Calculated properties

[WO2(C7H4O3)(OH)2]²⁻(aq), distorted octahedral, singlet, ligand bound by 1 carboxyl O and 1 phenolic O; ligand, in any protonation state: salicylate by B3LYP-D4/C-PCM with no outer waters -> bond length r(O-H) at the H bearing the most positive charge 0.969 Å, zero-point energy (ZPE) 338.7 kJ mol⁻¹, ligancy of W 6
aqueous [Ta(C3H2O4)(C3H3O4)(OH)3]⁻, distorted octahedral, singlet, ligand bound by 3 carboxyl O, protonated at carboxyl O; ligand, in any protonation state: malonate by B3LYP-D4/C-PCM with no outer waters -> bond length r(O-H) at the H bearing the most positive charge 0.969 Å, zero-point energy (ZPE) 416.9 kJ mol⁻¹, ligancy of Ta 6
uncharged aqueous species [Hf(C6H8N3O2)(OH)3(H2O)], capped octahedral, singlet, ligand bound by 1 amine N, 1 carboxyl O and 1 ring N, protonated at ring N; ligand, in any protonation state: L-histidinate by B3LYP-D4/C-PCM with no outer waters -> bond length r(O-H) at the H bearing the most positive charge 0.972 Å, zero-point energy (ZPE) 563.5 kJ mol⁻¹, ligancy of Hf 7
aqueous [In(CN)(H2O)5]²⁺, octahedral, singlet, ligand bound by 1 C; ligand, in any protonation state: cyanide by B3LYP-D4/C-PCM with no outer waters -> bond length r(O-H) at the H bearing the most positive charge 0.974 Å, zero-point energy (ZPE) 344.1 kJ mol⁻¹, ligancy of In 6